Task: estimate the HSE06 at r2SCAN's lattice result for interstitial C next to interstitial N in diamond cubic Si (space group Fd-3m) (charge 0, Cs symmetry, local vibrational mode: the 3rd highest of 6, shared by the defect's N and C).
Answer: harmonic wavenumber (64-site cell, one k-point) 749 cm-1

Task: estimate the rev-vdW-DF2 result for cyclo[CH(SiCl3)CHCHCHCH](ads) → cyclo[CH(SiCl2)CHCHCHCH](ads) + Cl(ads) over Si-terminated CoSi2 (111) (remark: not checked against measurements).
Answer: reaction energy (each species adsorbed separately) -0.72 eV

Q: What does r2SCAN give for an O atom (bonded to 1 Ga and 2 Zn; to 1 In, 1 Ga and 2 Zn without the defect; 2.66 Å from the defect) at an O vacancy holding one H (charge -1; as H on metal; the missing O was bonded to 2 In and 2 Ga; nearest metals Ga at 1.8 Å, Ga at 2.3 Å, In at 2.5 Å, Zn at 3.4 Å and In at 3.5 Å) in a-InGaZnO4 cooled at a rate of 270 × 10¹² K/s (remark: not checked against measurements; a learned potential made the glass; the structure isn't a minimum in HSE06; it may ionize in a larger cell; metals trap two of the electrons, and in HSE06 such forms are almost never as stable as charge +1; includes a lasting rearrangement of the glass; without the cell's charged background, about 0.2 eV higher per unit of positive charge; with the core hole its sign may differ)?
A: The initial-state O 1s binding-energy shift (relative to its element's mean in the defect-free film) is -0.59 eV and the initial-state O 1s binding-energy shift (relative to the same atom without the defect) is -0.37 eV.

Q: What does r2SCAN with HSE06 band edges give for Mn on Zr's site in ZrO2 (space group Pca21) (remark: a lower state may be missing; a further charge may be stable; a charge may not be stable; the carriers may be the host's own; this method missed its lab check)?
A: The highest stable charge is 3 e.